crystal  system  functional  remark  result
amorphous 3:2:1 indium-gallium-zinc oxide  O atom (bonded to 1 In, 1 Ga and 1 Zn; 3.36 Å from the defect) at an O vacancy with one H 2.0 Å away (charge -1; as H on metal; the missing O was bonded to 3 In and 1 Ga; the metals nearest to the vacant site are Ga at 1.8 Å, In at 1.8 Å, In at 2.2 Å, In at 2.4 Å and Ga at 3.8 Å)  r2SCAN  such values missed their lab check; a learned potential made the glass; it may ionize in a larger cell; metals trap two of the electrons, and in HSE06 such forms are almost never as stable as charge +1  ¹⁷O quadrupole coupling C_Q (eQV_zz/h) 3.74 MHz; electric field gradient asymmetry parameter 0.67
S-site In in free-standing 1T-HfS<sub>2</sub> single layer  -  r²SCAN+rVV10  a further charge may be stable  ground-state charge for electron chemical potential at midgap 2 e